DFT results

[HSE06 with spin-orbit coupling] YSb3S6 (#11): difference between the direct and fundamental band gaps (HSE06+SOC) = 0.00 eV, HSE06 band gap reduction due to spin-orbit coupling = 0.09 eV
[HSE06 with spin-orbit coupling] HfSnO4 (#13): difference between the direct and fundamental band gaps (HSE06+SOC) = 0.05 eV, HSE06 band gap reduction due to spin-orbit coupling = 0.00 eV
[HSE06 with spin-orbit coupling] CuInGeS4 (#82): difference between the direct and fundamental band gaps (HSE06+SOC) = 0.00 eV, HSE06 band gap reduction due to spin-orbit coupling = 0.00 eV
[HSE06 with spin-orbit coupling] KLiSi2O5 (P21): difference between the direct and fundamental band gaps (HSE06+SOC) = 0.08 eV, HSE06 band gap reduction due to spin-orbit coupling = 0.00 eV
[HSE06 with spin-orbit coupling] Te2SO7 (#31): difference between the direct and fundamental band gaps (HSE06+SOC) = 0.08 eV, HSE06 band gap reduction due to spin-orbit coupling = 0.18 eV
[HSE06 with spin-orbit coupling] beta-PbO: difference between the direct and fundamental band gaps (HSE06+SOC) = 0.32 eV, HSE06 band gap reduction due to spin-orbit coupling = 0.11 eV
[HSE06 with spin-orbit coupling] Ge2TeSe (#11): difference between the direct and fundamental band gaps (HSE06+SOC) = 0.00 eV, HSE06 band gap reduction due to spin-orbit coupling = 0.01 eV
[HSE06 with spin-orbit coupling] Ag2CdSiS4 (#7): difference between the direct and fundamental band gaps (HSE06+SOC) = 0.06 eV, HSE06 band gap reduction due to spin-orbit coupling = 0.01 eV
[HSE06 with spin-orbit coupling] Ti(SeO3)2 (P21/c): difference between the direct and fundamental band gaps (HSE06+SOC) = 0.00 eV, HSE06 band gap reduction due to spin-orbit coupling = 0.01 eV
[HSE06 with spin-orbit coupling] BiGaO3 (Pcca): difference between the direct and fundamental band gaps (HSE06+SOC) = 0.07 eV, HSE06 band gap reduction due to spin-orbit coupling = 0.19 eV
[HSE06 with spin-orbit coupling] AgMg2AlTe4 (#121): difference between the direct and fundamental band gaps (HSE06+SOC) = 0.00 eV, HSE06 band gap reduction due to spin-orbit coupling = 0.23 eV
[HSE06 with spin-orbit coupling] melilite-type Ca2ZnGe2O7: difference between the direct and fundamental band gaps (HSE06+SOC) = 0.00 eV, HSE06 band gap reduction due to spin-orbit coupling = 0.00 eV